First-principles data

formula & space group & system & method & remark & result \\
\hline
GaIn$_4$Ti$_5$ & P4/mmm & (101) surface, film thickness 11.6 Å & hybrid DFT (HSE06) & - & calculated band gap 0.00 eV \\
MnO$_2$Rb & P$\bar{1}$ & O-site S (site 4 of 6), 1 out of 12 & DFT (PBEsol) & not the ground state & substitution energy 2.07 eV \\